The (Al_{Zr} + F_{i}) complex in m-zirconia (charge -1, spin 1/2, about C1 symmetry, nucleus: O with 3 Zr at 2.06 to 2.15 Å, 2.49 Å from the atom with the most spin) was studied in HSE06 (remark: this charge is never the stable one), where its integrated p spin density inside the atomic PAW sphere equals 0.029 electrons.
Within HSE06, the (Ca_{Ga} + H_{i}) complex in wurtzite gallium nitride (P63mc) (charge +1, spin 1/2, about C1 symmetry, nucleus: N with 3 Ga at 1.96 to 1.98 Å and 1 Ca at 2.28 Å, with the most spin) is found to have an integrated p spin density inside the atomic PAW sphere of 0.495 electrons.
Within HSE06, N on O's site next to Si on Al's site in theta-Al2O3 (C2/m) (charge +1, spin 1/2, on the Al site with 4 O at a mean 1.77 Å and the O site with 3 Al at a mean 1.79 Å, about C1 symmetry, nucleus: O with 3 Al at 1.76 to 1.86 Å, 2.89 Å from the atom with the most spin) is found to have an integrated p spin density inside the atomic PAW sphere of 0.018 electrons.